DFT results

We ran DFT (r2SCAN) on HfPtIn (P-62c) and found that its intraband plasma frequency is 1.55 eV, its RMS Fermi velocity is 2.25 ×10⁵ m/s, its product of resistivity and mean free path is 50.1 ×10⁻¹⁶ Ω m², its minimum plasma frequency is 0.99 eV, its largest intraband plasma frequency is 2.29 eV and its electrical resistivity times electron mean free path (ρ·λ) for transport along the best axis is 26.2 ×10⁻¹⁶ Ω m². When Mg$_2$Ni$_5$B$_2$As (P4/mbm) is calculated with DFT (r2SCAN), the intraband plasma frequency is 3.60 eV, the RMS Fermi velocity is 3.45 ×10⁵ m/s, the product of resistivity and mean free path is 13.9 ×10⁻¹⁶ Ω m², the minimum plasma frequency is 3.06 eV, the largest intraband plasma frequency is 4.49 eV and the electrical resistivity times electron mean free path (ρ·λ) for transport along the best axis is 9.82 ×10⁻¹⁶ Ω m². We ran DFT (r2SCAN) on copper diphosphide (CuP$_2$) (Pna2$_1$) and found that its intraband plasma frequency is 2.65 eV, its RMS Fermi velocity is 3.73 ×10⁵ m/s, its product of resistivity and mean free path is 27.1 ×10⁻¹⁶ Ω m², its minimum plasma frequency is 2.43 eV, its largest intraband plasma frequency is 3.04 eV and its electrical resistivity times electron mean free path (ρ·λ) for transport along the best axis is 21.9 ×10⁻¹⁶ Ω m². When Sr$_3$Mg$_4$Si$_4$ (Immm) is calculated with DFT (r2SCAN), the intraband plasma frequency is 1.32 eV, the RMS Fermi velocity is 4.44 ×10⁵ m/s, the product of resistivity and mean free path is 135 ×10⁻¹⁶ Ω m², the minimum plasma frequency is 0.61 eV, the largest intraband plasma frequency is 2.02 eV and the electrical resistivity times electron mean free path (ρ·λ) for transport along the best axis is 64.1 ×10⁻¹⁶ Ω m².